DFT results

[r2SCAN+rVV10] glassy Zr0.77Y0.23O1.89 (remark: a learned potential made the glass): mean Born charge (O) = -2.54 e, mean Born charge (Y) = 3.93 e, mean Born charge (Zr) = 5.04 e
[r2SCAN+rVV10] amorphous Al43Si34Y23 oxide (remark: a learned potential made the glass; this method failed its lab check; its conductivities tend to be low): Allen-Feldman thermal conductivity at 300 K = 0.937 W/(m K), thermal diffusivity at 300 K = 0.431 mm²/s
[r2SCAN] glassy O-La-Si (18.2 at.% La and 18.2 at.% Si, balance O), Hf at the La position, mean over sites (remark: the same calculation in HSE06 failed its lab check; a learned potential made the glass): transition level above valence band (+1/0) = 3.99 eV, transition level above valence band (0/-1) = 3.56 eV, transition level above valence band (+1/-1) = 3.77 eV
[r2SCAN+rVV10] glassy Ti0.82Bi0.18O1.91 (remark: a learned potential made the glass): Cahill-Pohl minimum thermal conductivity at 300 K = 1.1 W/(m K), Cahill-Pohl minimum thermal conductivity at high temperature = 1.2 W/(m K), longitudinal speed of sound = 5.65 km/s, transverse speed of sound = 2.98 km/s
[r2SCAN+rVV10] glassy Te0.64Sb0.21Si0.15 (remark: a learned potential made the glass; its conductivities tend to be high): Cahill-Pohl minimum thermal conductivity at 300 K = 0.23 W/(m K), Cahill-Pohl minimum thermal conductivity at high temperature = 0.23 W/(m K), longitudinal speed of sound = 2.20 km/s, transverse speed of sound = 1.18 km/s
[HSE06] glassy O-W (25 at.% W, balance O), Cl at the O position, mean over sites (remark: this method failed its lab check; a learned potential made the glass): transition level above valence band (+1/0) = 3.28 eV, transition level below conduction band (+1/0) = 0.48 eV
[r2SCAN+rVV10] glassy boron-carbon-hydrogen (48 at.% B, 37 at.% C and 15 at.% H, 2.484 g/cc) (remark: a learned potential made the glass; the glass is under strong stress): harmonic heat capacity (500 K) = 1.62 J/(g K), harmonic heat capacity (600 K) = 1.81 J/(g K)
[r2SCAN+rVV10] glassy Zn0.52Ga0.24Al0.17Zr0.07O1.27 (remark: a learned potential made the glass): density = 4.939 g/cm³, Young's modulus = 99.823 GPa, mean coordination of the cations = 4.411, mean bond length = 1.937 Å, formation energy = -2.158 eV/atom
[r2SCAN+rVV10] glassy Al0.68Lu0.32O1.5 (remark: a learned potential made the glass; this method failed its lab check; its conductivities tend to be low): Allen-Feldman thermal conductivity (100 K) = 0.381 W/(m K), Allen-Feldman thermal conductivity (150 K) = 0.575 W/(m K), Allen-Feldman thermal conductivity (200 K) = 0.726 W/(m K), Allen-Feldman thermal conductivity (250 K) = 0.838 W/(m K), Allen-Feldman thermal conductivity (400 K) = 1.03 W/(m K), Allen-Feldman thermal conductivity (500 K) = 1.09 W/(m K)
[r2SCAN+rVV10] glassy silicon-carbon-hydrogen (26 at.% Si, 56 at.% C and 18 at.% H, 2.434 g/cc) (remark: a learned potential made the glass; this method failed its lab check; its conductivities tend to be low): Allen-Feldman thermal conductivity (600 K) = 1.21 W/(m K)
[r2SCAN+rVV10] glassy silicon aluminum oxynitride (Al/(Si+Al) = 0.39, N/(N+O) = 0.17) (remark: a learned potential made the glass; this method failed its lab check; its conductivities tend to be low): Allen-Feldman thermal conductivity at 300 K = 1.05 W/(m K), thermal diffusivity at 300 K = 0.533 mm²/s
[r2SCAN+rVV10] glassy In0.74Hf0.21Sn0.05O1.63 (remark: a learned potential made the glass; this method failed its lab check; its conductivities tend to be low): Allen-Feldman thermal conductivity at 300 K = 0.797 W/(m K), thermal diffusivity at 300 K = 0.323 mm²/s